crystal; system; method; remark; result
amorphous SiO2 slab carrying 4.1 F atoms per nm² of surface; "etch step (*O)2SiF2 + HF(g) + NH3(g) → (*O)SiF3 + *OH + NH3(g) (HF breaking the Si-O back bond, with NH3 as the proton's relay; once the site has reacted with 1 HF), Si site with initial bond lengths Si-F 1.56, 1.57 Å and Si-O 1.60, 1.60 Å, breaking the 1.60 Å bond, 1.45 nm² cell"; r²SCAN+rVV10; "one patch of a glass that a learned potential made; one site of one small amorphous model; the surface is metastable, as it has a lower form"; "zero-point correction to the activation barrier (from an intermediate) -0.12 eV; zero-point correction to the transition-state energy (relative to the separated reactants) 0.17 eV; zero-point correction to the co-adsorption energy of both molecules before reaction 0.15 eV; zero-point correction to the reaction energy (from the separated reactants to the separated products) 0.10 eV"
(110)-oriented silicon in which every top surface atom carries one H atom; etch step (*Si)(*SiH)2SiH + H2O(g) + NH3(g) → (*Si)(*SiH)2Si(OH) + H2(g) + NH3(g) (H2O replacing H, with NH3 as the proton's relay), A_cell = 1.25 nm²; r²SCAN+rVV10; -; "zero-point correction to the activation barrier (from the adsorbed state) 0.02 eV; zero-point correction to the transition-state energy (relative to the separated reactants) 0.16 eV; zero-point correction to the co-adsorption energy of both molecules before reaction 0.13 eV; zero-point correction to the reaction energy (from the separated reactants to the separated products) -0.14 eV"